We ran GGA-PBEsol on TlInSeCl6 (I-4) (-2.4% [001] uniaxial strain) (remark: without LO-TO splitting) and found that its highest zone-center phonon frequency is 292 cm-1.

When CsMgN3O6 (R3) is calculated with GGA-PBEsol (remark: without LO-TO splitting), the highest zone-center phonon frequency is 1392 cm-1.

When MgAlGaSnAs4 (I-4) (under 3 GPa pressure) is calculated with HSE (remark: without LO-TO splitting), the highest zone-center phonon frequency is 356 cm-1.

When Ca3SeC3 (Cmmm) (+1% [010] uniaxial strain) is calculated with vdW-DF-C09 (remark: without LO-TO splitting), the highest zone-center phonon frequency is 1659 cm-1.